Computed values

LiMg14SbO16 (P4/mmm), (110) plane strained biaxially by +1.5% / PBEsol / ΔE vs. the undeformed cell: 4.280 meV per atom / ⟨σ∥⟩ (tension positive): 4.884 GPa
Mg2Fe2OF6 (Fd-3m) / PBE+U / V/N: 11.8 Å^3/atom